Calculated properties

[DFT-LDA] hcp zinc (P6₃/mmc), (101̄0) facet, t_film = 13.6 Å (remark: doubtful: it includes the strain energy of another functional's geometry): E_surf = 1.57 J m⁻²; vs lab value: Zn (P63/mmc): mean surface energy 0.83 J/m² (at melting point)
[DFT (PBE)] ordered NbAs₀.₅P₀.₅ (Pc), (010) facet, t_film = 4.8 Å (remark: doubtful: it includes the strain energy of another functional's geometry): E_surf = 1.60 J m⁻²
[PBE+D4] BaSrF₂Cl₂ (Imma), (110) facet, t_film = 4.3 Å (remark: doubtful: it includes the strain energy of another functional's geometry): E_surf = 0.37 J m⁻²
[r2SCAN+rVV10] zirconium ruthenium phosphide (Pnma), (001) facet, t_film = 3.6 Å: E_surf = 2.43 J m⁻²